{"formula": "film of PdCu₃(100) on CaO(100)", "xc": "r2SCAN+rVV10", "smallest cross-interface atomic separation [Å]": 2.04, "interface dipole (ID) [eV]": 2.20}
{"formula": "film of MnPt(110) on CaF₂(110)", "xc": "r2SCAN+rVV10", "smallest cross-interface atomic separation [Å]": 2.22, "interface dipole (ID) [eV]": 2.24}
{"formula": "film of ZnSnF₆(011̄2) on ScAlN₂(010) [wurtzite (10-10)]", "xc": "r2SCAN+rVV10", "W_sep [J/m2]": 0.79, "smallest cross-interface atomic separation [Å]": 2.08, "interface dipole (ID) [eV]": 1.94}
{"formula": "film of ZnWO₄(110) on InBO₃(101̄4)", "xc": "r2SCAN+rVV10", "W_sep [J/m2]": 1.45, "smallest cross-interface atomic separation [Å]": 2.07, "interface dipole (ID) [eV]": 1.71}
{"formula": "CoGa3 on InAlAs2(001)", "xc": "r2SCAN meta-GGA", "interface energy per unit area [J/m2]": 0.79}
{"formula": "film of Ir(110) on KrF₂(101)", "xc": "r2SCAN+rVV10", "remark": "this method failed a lab check: work of separation", "W_sep [J/m2]": 3.32}
{"formula": "GdTaO₄(010) with a Ti₂AlN(0001) overlayer", "xc": "r2SCAN+rVV10 with HSE06 band edges", "remark": "this method failed a lab check: a barrier's change between two metals on one substrate; 4f levels left out", "electron barrier height [eV]": 0.88, "hole barrier height [eV]": 4.72}
{"formula": "Ca₃Ti₂O₇(100) with a ZnSe(100) overlayer", "xc": "r2SCAN+rVV10 with HSE06 band edges", "valence band offset Ev(ZnSe) − Ev(Ca₃Ti₂O₇) [eV]": 1.87, "conduction band offset Ec(ZnSe) − Ec(Ca₃Ti₂O₇) [eV]": 0.18}